Simulation summary

With LAK on r2SCAN geometries, we obtain for an In atom (neighbours O at 2.09, 2.11, 2.18, 2.24 and 2.31 Å; nearest metal Zn at 3.09 Å; 5.22 Å from the defect) at an O vacancy (charge +1; the missing O was bonded to 2 Ga and 2 Zn; nearest metals Ga at 1.8 Å, Ga at 1.9 Å, Zn at 2.5 Å, Zn at 2.7 Å and Zn at 3.3 Å) in amorphous indium gallium zinc oxide with an atomic ratio of In:Ga:Zn = 1:1:4 (remark: not checked against measurements; a learned potential made the glass; it may ionize in a larger cell; the isotropic part lacks core polarization; this form is never the stable one in HSE06) an isotropic part of the ¹¹⁵In hyperfine tensor of 154 MHz, a ¹¹⁵In hyperfine coupling tensor principal component (smallest in magnitude) of 151 MHz, a principal value of A(¹¹⁵In) with the second-largest magnitude of 152 MHz and a ¹¹⁵In HFCC (largest-magnitude principal component) of 158 MHz. Calculations on an In atom (neighbours O at 2.04, 2.11, 2.13 and 2.13 Å; H at 1.86 Å; nearest metal In at 3.27 Å; 1.86 Å from the defect) at interstitial H (charge 0; as H on metal; nearest metals In at 1.9 Å, Ga at 2.5 Å, In at 3.0 Å, Zn at 3.2 Å and In at 3.3 Å) in amorphous In-Ga-Zn oxide (In:Ga:Zn = 2:1:1) with HSE06 on r2SCAN geometries (remark: a learned potential made the glass; the structure isn't a minimum in HSE06; this method's Ga and In couplings were 30 to 70% too small in two measured radicals; the isotropic part lacks core polarization; this form is never the stable one in HSE06) yield an isotropic part of the ¹¹⁵In hyperfine tensor of -710 MHz, a ¹¹⁵In hyperfine coupling tensor principal component (smallest in magnitude) of -635 MHz, a principal value of A(¹¹⁵In) with the second-largest magnitude of -742 MHz and a ¹¹⁵In HFCC (largest-magnitude principal component) of -753 MHz. Calculations on an In atom (neighbours O at 2.06, 2.11, 2.14, 2.16 and 2.20 Å; nearest metal In at 3.20 Å; 4.74 Å from the defect) at an O vacancy (charge +1; the missing O was bonded to 3 In and 1 Ga; nearest metals In at 1.9 Å, Ga at 2.0 Å, In at 2.7 Å, In at 2.7 Å and In at 3.6 Å) in amorphous In-Ga-Zn oxide (In:Ga:Zn = 3:1:1) with HSE06 on r2SCAN geometries (remark: not checked against measurements; a learned potential made the glass; this method's Ga and In couplings were 30 to 70% too small in two measured radicals; the isotropic part lacks core polarization; this form is never the stable one in HSE06) yield an isotropic part of the ¹¹⁵In hyperfine tensor of 74.6 MHz, a ¹¹⁵In hyperfine coupling tensor principal component (smallest in magnitude) of 72.2 MHz, a principal value of A(¹¹⁵In) with the second-largest magnitude of 72.6 MHz and a ¹¹⁵In HFCC (largest-magnitude principal component) of 79.2 MHz. With LAK on r2SCAN geometries, we obtain for an In atom (neighbours O at 2.08, 2.11, 2.27 and 2.39 Å; nearest metal Ga at 3.07 Å; 2.01 Å from the defect) with the most spin in its sphere at an O vacancy (charge +1; the missing O was bonded to 3 In and 1 Ga; nearest metals In at 2.0 Å, In at 2.3 Å, In at 2.5 Å, Ga at 2.7 Å and Zn at 3.5 Å) in amorphous InGaZnO4 of low density (4.75 g/cm³) (remark: not checked against measurements; a learned potential made the glass; the isotropic part lacks core polarization; this form is never the stable one in HSE06) an isotropic part of the ¹¹⁵In hyperfine tensor of 3775 MHz, a ¹¹⁵In hyperfine coupling tensor principal component (smallest in magnitude) of 3697 MHz, a principal value of A(¹¹⁵In) with the second-largest magnitude of 3698 MHz and a ¹¹⁵In HFCC (largest-magnitude principal component) of 3932 MHz. With r²SCAN, we obtain for an In atom (neighbours O at 2.07, 2.14, 2.18, 2.22, 2.31 and 2.32 Å; nearest metal Zn at 2.99 Å; 4.77 Å from the defect) at an O vacancy holding one H (charge 0; as H on metal; the missing O was bonded to 2 In and 2 Zn; nearest metals In at 1.9 Å, Zn at 2.0 Å, Zn at 2.2 Å, In at 2.7 Å and Zn at 3.5 Å) in amorphous In-Ga-Zn oxide (In:Ga:Zn = 1:1:2) (remark: not checked against measurements; a learned potential made the glass; this method's Ga and In couplings were 30 to 70% too small in two measured radicals; the isotropic part lacks core polarization; this form is never the stable one in HSE06) an isotropic part of the ¹¹⁵In hyperfine tensor of 60.4 MHz, a ¹¹⁵In hyperfine coupling tensor principal component (smallest in magnitude) of 59.8 MHz, a principal value of A(¹¹⁵In) with the second-largest magnitude of 60.0 MHz and a ¹¹⁵In HFCC (largest-magnitude principal component) of 61.4 MHz. Calculations on an In atom (neighbours O at 2.14, 2.15, 2.15, 2.19, 2.25 and 2.27 Å; nearest metal Zn at 2.97 Å; 2.95 Å from the defect) at interstitial H (charge 0; as H on metal; nearest metals Zn at 1.7 Å, Ga at 2.5 Å, In at 2.8 Å, Ga at 2.9 Å and In at 2.9 Å) in amorphous In-Ga-Zn oxide (In:Ga:Zn = 3:2:1) with r²SCAN (remark: a learned potential made the glass; this method's Ga and In couplings were 30 to 70% too small in two measured radicals; the isotropic part lacks core polarization; this form is never the stable one in HSE06) yield an isotropic part of the ¹¹⁵In hyperfine tensor of -50.3 MHz, a ¹¹⁵In hyperfine coupling tensor principal component (smallest in magnitude) of -49.5 MHz, a principal value of A(¹¹⁵In) with the second-largest magnitude of -49.7 MHz and a ¹¹⁵In HFCC (largest-magnitude principal component) of -51.8 MHz. Calculations on an In atom (neighbours O at 2.12, 2.12, 2.18 and 2.30 Å; nearest metal Zn at 3.00 Å; 2.17 Å from the defect) with the most spin in its sphere at an O vacancy (charge +1; the missing O was bonded to 1 In and 3 Zn; nearest metals In at 2.2 Å, Zn at 2.4 Å, Zn at 2.5 Å, Zn at 2.6 Å and Zn at 3.3 Å) in amorphous In-Zn mixed oxide with a molar In-to-Zn ratio of 1:2 with HSE06 on r2SCAN geometries (remark: not checked against measurements; a learned potential made the glass; the structure isn't a minimum in HSE06; it may ionize in a larger cell; this method's Ga and In couplings were 30 to 70% too small in two measured radicals; the isotropic part lacks core polarization; this form is never the stable one in HSE06) yield an isotropic part of the ¹¹⁵In hyperfine tensor of 3959 MHz, a ¹¹⁵In hyperfine coupling tensor principal component (smallest in magnitude) of 3869 MHz, a principal value of A(¹¹⁵In) with the second-largest magnitude of 3877 MHz and a ¹¹⁵In HFCC (largest-magnitude principal component) of 4130 MHz. Calculations on an In atom (neighbours O at 2.07, 2.10, 2.10, 2.16 and 2.26 Å; nearest metal In at 3.17 Å; 5.02 Å from the defect) at an O vacancy (charge +1; the missing O was bonded to 1 In and 2 Ga; nearest metals In at 1.5 Å, Ga at 1.8 Å, Ga at 3.5 Å, Ga at 3.5 Å and In at 3.5 Å) in amorphous In-Ga mixed oxide with a molar In-to-Ga ratio of 1:1 with r²SCAN (remark: not checked against measurements; a learned potential made the glass; this method's Ga and In couplings were 30 to 70% too small in two measured radicals; the isotropic part lacks core polarization; this form is never the stable one in HSE06) yield an isotropic part of the ¹¹⁵In hyperfine tensor of 50.3 MHz, a ¹¹⁵In hyperfine coupling tensor principal component (smallest in magnitude) of 46.8 MHz, a principal value of A(¹¹⁵In) with the second-largest magnitude of 47.7 MHz and a ¹¹⁵In HFCC (largest-magnitude principal component) of 56.4 MHz. With r²SCAN, we obtain for an In atom (neighbours O at 2.09, 2.13, 2.14, 2.20 and 2.27 Å; nearest metal Zn at 3.22 Å; 3.78 Å from the defect) at an O vacancy (charge +1; the missing O was bonded to 3 In and 1 Ga; nearest metals In at 2.4 Å, In at 2.4 Å, In at 2.6 Å, Ga at 2.9 Å and Zn at 3.1 Å) in amorphous indium gallium zinc oxide with an atomic ratio of In:Ga:Zn = 1:2:1 (remark: not checked against measurements; a learned potential made the glass; it may ionize in a larger cell; this method's Ga and In couplings were 30 to 70% too small in two measured radicals; the isotropic part lacks core polarization; this form is never the stable one in HSE06) an isotropic part of the ¹¹⁵In hyperfine tensor of 130 MHz, a ¹¹⁵In hyperfine coupling tensor principal component (smallest in magnitude) of 129 MHz, a principal value of A(¹¹⁵In) with the second-largest magnitude of 130 MHz and a ¹¹⁵In HFCC (largest-magnitude principal component) of 131 MHz. Calculations on an In atom (neighbours O at 2.10, 2.10, 2.12, 2.18 and 2.25 Å; H at 2.44 Å; nearest metal Ga at 3.25 Å; 2.44 Å from the defect) at interstitial H (charge 0; as H on metal; nearest metals Zn at 1.8 Å, In at 2.4 Å, Ga at 2.7 Å, In at 3.0 Å and Ga at 3.1 Å) in amorphous In-Ga-Zn oxide (In:Ga:Zn = 10:1:1) with HSE06 on r2SCAN geometries (remark: a learned potential made the glass; this method's Ga and In couplings were 30 to 70% too small in two measured radicals; the isotropic part lacks core polarization; this form is never the stable one in HSE06) yield an isotropic part of the ¹¹⁵In hyperfine tensor of -116 MHz, a ¹¹⁵In hyperfine coupling tensor principal component (smallest in magnitude) of -111 MHz, a principal value of A(¹¹⁵In) with the second-largest magnitude of -116 MHz and a ¹¹⁵In HFCC (largest-magnitude principal component) of -121 MHz. With HSE06 on r2SCAN geometries, we obtain for an In atom (neighbours O at 2.05, 2.14, 2.15, 2.15 and 2.31 Å; nearest metal In at 3.20 Å; 2.2 Å from the defect) at an O vacancy (charge +1; the missing O was bonded to 3 In; nearest metals In at 2.0 Å, In at 2.0 Å, In at 2.2 Å, Ga at 3.5 Å and Zn at 3.7 Å) in amorphous indium gallium zinc oxide with an atomic ratio of In:Ga:Zn = 3:1:2 (remark: not checked against measurements; a learned potential made the glass; this method's Ga and In couplings were 30 to 70% too small in two measured radicals; the isotropic part lacks core polarization; this form is never the stable one in HSE06) an isotropic part of the ¹¹⁵In hyperfine tensor of 402 MHz, a ¹¹⁵In hyperfine coupling tensor principal component (smallest in magnitude) of 385 MHz, a principal value of A(¹¹⁵In) with the second-largest magnitude of 387 MHz and a ¹¹⁵In HFCC (largest-magnitude principal component) of 435 MHz. Calculations on an In atom (neighbours O at 2.12, 2.14, 2.23 and 2.36 Å; H at 2.03 Å; nearest metal Ga at 2.90 Å; 1.84 Å from the defect) at an O vacancy holding one H (charge 0; as H on metal; the missing O was bonded to 1 In and 2 Ga; nearest metals In at 1.8 Å, Ga at 1.9 Å, Ga at 2.4 Å, Zn at 2.8 Å and In at 3.0 Å) in amorphous indium gallium zinc oxide with an atomic ratio of In:Ga:Zn = 2:3:1 with r²SCAN (remark: not checked against measurements; a learned potential made the glass; this method's Ga and In couplings were 30 to 70% too small in two measured radicals; the isotropic part lacks core polarization; this form is never the stable one in HSE06) yield an isotropic part of the ¹¹⁵In hyperfine tensor of 1030 MHz, a ¹¹⁵In hyperfine coupling tensor principal component (smallest in magnitude) of 986 MHz, a principal value of A(¹¹⁵In) with the second-largest magnitude of 997 MHz and a ¹¹⁵In HFCC (largest-magnitude principal component) of 1108 MHz. Calculations on an In atom (neighbours O at 2.07, 2.09, 2.18 and 2.26 Å; H at 2.33 Å; nearest metal Zn at 2.84 Å; 1.97 Å from the defect) at an O vacancy holding one H (charge 0; as H on metal; the missing O was bonded to 2 In and 1 Zn; nearest metals In at 2.0 Å, In at 2.0 Å, Zn at 3.0 Å, Zn at 3.3 Å and In at 3.7 Å) in amorphous In-Zn mixed oxide with a molar In-to-Zn ratio of 2:1 with r²SCAN (remark: not checked against measurements; a learned potential made the glass; it may ionize in a larger cell; this method's Ga and In couplings were 30 to 70% too small in two measured radicals; the isotropic part lacks core polarization; this form is never the stable one in HSE06) yield an isotropic part of the ¹¹⁵In hyperfine tensor of 352 MHz, a ¹¹⁵In hyperfine coupling tensor principal component (smallest in magnitude) of 337 MHz, a principal value of A(¹¹⁵In) with the second-largest magnitude of 338 MHz and a ¹¹⁵In HFCC (largest-magnitude principal component) of 382 MHz. With r²SCAN, we obtain for the metal with the most spin at an O vacancy (charge +1) in amorphous In-Ga mixed oxide with a molar In-to-Ga ratio of 3:1 (remark: not checked against measurements; a learned potential made the glass; this method's Ga and In couplings were 30 to 70% too small in two measured radicals; the isotropic part lacks core polarization; such forms are almost never the stable ones; most sites may ionize in a larger cell) an isotropic ¹¹⁵In hyperfine coupling (mean over 6 sites where that is In) of 2433 MHz, a ¹¹⁵In isotropic hyperfine parameter a$_{iso}$ (lower end of the range over 6 sites where that metal is In) of 959 MHz, an isotropic ¹¹⁵In HFCC (maximum over 6 sites with In as that atom) of 5305 MHz and a scatter (1σ) of the isotropic ¹¹⁵In hyperfine coupling (over 6 sites where that is In) of 1559 MHz. With r²SCAN, we obtain for an In atom (neighbours O at 2.13, 2.14, 2.21 and 2.23 Å; nearest metal Zn at 3.04 Å; 2.05 Å from the defect) with the most spin in its sphere at an O vacancy (charge +1; the missing O was bonded to 2 In and 2 Zn; nearest metals Zn at 2.0 Å, In at 2.0 Å, In at 2.4 Å, Zn at 2.8 Å and In at 3.4 Å) in amorphous indium gallium zinc oxide with an atomic ratio of In:Ga:Zn = 2:1:3 (remark: not checked against measurements; a learned potential made the glass; it may ionize in a larger cell; this method's Ga and In couplings were 30 to 70% too small in two measured radicals; the isotropic part lacks core polarization; this form is never the stable one in HSE06) an isotropic part of the ¹¹⁵In hyperfine tensor of 4099 MHz, a ¹¹⁵In hyperfine coupling tensor principal component (smallest in magnitude) of 4033 MHz, a principal value of A(¹¹⁵In) with the second-largest magnitude of 4035 MHz and a ¹¹⁵In HFCC (largest-magnitude principal component) of 4229 MHz. Calculations on an In atom (neighbours O at 2.06, 2.10, 2.31 and 2.32 Å; nearest metal Ga at 3.06 Å; 2.08 Å from the defect) at an O vacancy (charge +1; the missing O was bonded to 2 In and 1 Ga; nearest metals Ga at 1.9 Å, In at 2.1 Å, In at 2.4 Å, Ga at 3.0 Å and Ga at 3.4 Å) in amorphous In-Ga mixed oxide with a molar In-to-Ga ratio of 1:2 with HSE06 on r2SCAN geometries (remark: not checked against measurements; a learned potential made the glass; this method's Ga and In couplings were 30 to 70% too small in two measured radicals; the isotropic part lacks core polarization; this form is never the stable one in HSE06) yield an isotropic part of the ¹¹⁵In hyperfine tensor of 2045 MHz, a ¹¹⁵In hyperfine coupling tensor principal component (smallest in magnitude) of 1991 MHz, a principal value of A(¹¹⁵In) with the second-largest magnitude of 1995 MHz and a ¹¹⁵In HFCC (largest-magnitude principal component) of 2150 MHz. With LAK on r2SCAN geometries, we obtain for an In atom (neighbours O at 2.06, 2.09, 2.13, 2.19 and 2.34 Å; nearest metal Zn at 3.13 Å; 4.54 Å from the defect) at an O vacancy (charge +1; the missing O was bonded to 2 In and 2 Zn; nearest metals Zn at 2.0 Å, Zn at 2.0 Å, In at 2.5 Å, In at 2.7 Å and Zn at 2.8 Å) in amorphous In-Ga-Zn oxide (In:Ga:Zn = 5:1:3) (remark: not checked against measurements; a learned potential made the glass; it may ionize in a larger cell; the isotropic part lacks core polarization; this form is never the stable one in HSE06) an isotropic part of the ¹¹⁵In hyperfine tensor of 101 MHz, a ¹¹⁵In hyperfine coupling tensor principal component (smallest in magnitude) of 99.0 MHz, a principal value of A(¹¹⁵In) with the second-largest magnitude of 99.0 MHz and a ¹¹⁵In HFCC (largest-magnitude principal component) of 104 MHz. Calculations on an In atom (neighbours O at 2.10, 2.13, 2.13, 2.18 and 2.19 Å; H at 2.12 Å; nearest metal Zn at 3.07 Å; 2.12 Å from the defect) at interstitial H (charge 0; as H on metal; nearest metals In at 2.0 Å, In at 2.1 Å, Zn at 3.1 Å, In at 3.2 Å and In at 3.5 Å) in amorphous In-Zn mixed oxide with a molar In-to-Zn ratio of 5:1 with r²SCAN (remark: a learned potential made the glass; the structure isn't a minimum in HSE06; this method's Ga and In couplings were 30 to 70% too small in two measured radicals; the isotropic part lacks core polarization; this form is never the stable one in HSE06) yield an isotropic part of the ¹¹⁵In hyperfine tensor of -278 MHz, a ¹¹⁵In hyperfine coupling tensor principal component (smallest in magnitude) of -251 MHz, a principal value of A(¹¹⁵In) with the second-largest magnitude of -287 MHz and a ¹¹⁵In HFCC (largest-magnitude principal component) of -295 MHz. Calculations on an In atom (neighbours O at 2.09, 2.09, 2.13, 2.23 and 2.40 Å; nearest metal Zn at 3.02 Å; 5.68 Å from the defect) at an O vacancy (charge +1; the missing O was bonded to 1 Ga and 2 Zn; nearest metals Zn at 1.8 Å, Ga at 1.8 Å, Ga at 2.8 Å, Zn at 2.9 Å and Zn at 3.4 Å) in amorphous In-Ga-Zn oxide (In:Ga:Zn = 1:3:6) with r²SCAN (remark: not checked against measurements; a learned potential made the glass; it may ionize in a larger cell; this method's Ga and In couplings were 30 to 70% too small in two measured radicals; the isotropic part lacks core polarization; this form is never the stable one in HSE06) yield an isotropic part of the ¹¹⁵In hyperfine tensor of 69.0 MHz, a ¹¹⁵In hyperfine coupling tensor principal component (smallest in magnitude) of 68.4 MHz, a principal value of A(¹¹⁵In) with the second-largest magnitude of 68.5 MHz and a ¹¹⁵In HFCC (largest-magnitude principal component) of 70.0 MHz. Calculations on an In atom (neighbours O at 2.06, 2.11, 2.14, 2.20 and 2.24 Å; nearest metal Zn at 2.94 Å; 4.86 Å from the defect) at an O vacancy (charge +1; the missing O was bonded to 1 In and 2 Ga; nearest metals Ga at 1.5 Å, Ga at 1.8 Å, In at 2.2 Å, Ga at 3.4 Å and In at 3.4 Å) in amorphous indium gallium zinc oxide with an atomic ratio of In:Ga:Zn = 1:4:1 with HSE06 on r2SCAN geometries (remark: not checked against measurements; a learned potential made the glass; this method's Ga and In couplings were 30 to 70% too small in two measured radicals; the isotropic part lacks core polarization; this form is never the stable one in HSE06) yield an isotropic part of the ¹¹⁵In hyperfine tensor of 39.8 MHz, a ¹¹⁵In hyperfine coupling tensor principal component (smallest in magnitude) of 37.5 MHz, a principal value of A(¹¹⁵In) with the second-largest magnitude of 37.9 MHz and a ¹¹⁵In HFCC (largest-magnitude principal component) of 43.9 MHz. With LAK on r2SCAN geometries, we obtain for an In atom (neighbours O at 2.06, 2.10, 2.12, 2.21 and 2.27 Å; nearest metal Zn at 3.09 Å; 4.78 Å from the defect) at an O vacancy (charge +1; the missing O was bonded to 1 In and 3 Zn; nearest metals In at 1.9 Å, Zn at 2.2 Å, Zn at 2.5 Å, Zn at 2.5 Å and In at 3.3 Å) in amorphous In-Zn mixed oxide with a molar In-to-Zn ratio of 1:3 (remark: not checked against measurements; a learned potential made the glass; it may ionize in a larger cell; the isotropic part lacks core polarization; this form is never the stable one in HSE06) an isotropic part of the ¹¹⁵In hyperfine tensor of 171 MHz, a ¹¹⁵In hyperfine coupling tensor principal component (smallest in magnitude) of 168 MHz, a principal value of A(¹¹⁵In) with the second-largest magnitude of 169 MHz and a ¹¹⁵In HFCC (largest-magnitude principal component) of 175 MHz. With HSE06 on r2SCAN geometries, we obtain for an In atom (neighbours O at 2.00, 2.13, 2.17, 2.19 and 2.21 Å; nearest metal Ga at 3.05 Å; 5.24 Å from the defect) at an O vacancy holding one H (charge 0; as H on metal; the missing O was bonded to 1 In and 2 Ga; nearest metals Ga at 1.6 Å, Ga at 1.9 Å, In at 2.5 Å, Zn at 3.3 Å and In at 3.5 Å) in amorphous indium gallium zinc oxide with an atomic ratio of In:Ga:Zn = 1:3:2 (remark: not checked against measurements; a learned potential made the glass; it may ionize in a larger cell; this method's Ga and In couplings were 30 to 70% too small in two measured radicals; the isotropic part lacks core polarization; this form is never the stable one in HSE06) an isotropic part of the ¹¹⁵In hyperfine tensor of 61.6 MHz, a ¹¹⁵In hyperfine coupling tensor principal component (smallest in magnitude) of 60.2 MHz, a principal value of A(¹¹⁵In) with the second-largest magnitude of 60.4 MHz and a ¹¹⁵In HFCC (largest-magnitude principal component) of 64.3 MHz. With LAK on r2SCAN geometries, we obtain for an In atom (neighbours O at 2.05, 2.10, 2.12, 2.18 and 2.27 Å; nearest metal Ga at 3.00 Å; 4.24 Å from the defect) at an O vacancy (charge +1; the missing O was bonded to 3 Ga; nearest metals Ga at 1.8 Å, Ga at 2.2 Å, Ga at 2.4 Å, Ga at 3.4 Å and Ga at 3.5 Å) in amorphous In-Ga mixed oxide with a molar In-to-Ga ratio of 1:5 (remark: not checked against measurements; a learned potential made the glass; the isotropic part lacks core polarization; this form is never the stable one in HSE06) an isotropic part of the ¹¹⁵In hyperfine tensor of -18.9 MHz, a ¹¹⁵In hyperfine coupling tensor principal component (smallest in magnitude) of -18.4 MHz, a principal value of A(¹¹⁵In) with the second-largest magnitude of -18.8 MHz and a ¹¹⁵In HFCC (largest-magnitude principal component) of -19.4 MHz. With LAK on r2SCAN geometries, we obtain for the metal with the most spin at an O vacancy (charge +1) in amorphous In-Ga mixed oxide with a molar In-to-Ga ratio of 2:1 (remark: not checked against measurements; a learned potential made the glass; the isotropic part lacks core polarization; such forms are almost never the stable ones; most sites may ionize in a larger cell; some sites aren't minima in HSE06) an isotropic ¹¹⁵In hyperfine coupling (mean over 9 sites where that is In) of 2507 MHz, a ¹¹⁵In isotropic hyperfine parameter a$_{iso}$ (lower end of the range over 9 sites where that metal is In) of 1427 MHz, an isotropic ¹¹⁵In HFCC (maximum over 9 sites with In as that atom) of 4243 MHz and a scatter (1σ) of the isotropic ¹¹⁵In hyperfine coupling (over 9 sites where that is In) of 982 MHz.